Calculated properties

With HSE06-D3(BJ)//r2SCAN+rVV10, we obtain for the etch step (*Ge)(*Si)SiCl2 + Cl(g) → (*Si)SiCl3 + *Ge• (Cl• breaking the Si-Ge back bond, from the Si side; once the site has reacted with 1 Cl2) on Si0.5Ge0.5(100)-(2×1) with one Cl per dimer atom (simulation cell with a 1.22 nm² cross-section parallel to the surface) (remark: this method missed its lab check on barriers; includes the strain of a crowded layer; its electronic state is in doubt; one random arrangement of the alloy; semilocal DFT tends to lower or remove radicals' barriers; the saddle covers only a later part of the step; the saddle covers only part of the step) a reverse activation energy of 0.97 eV.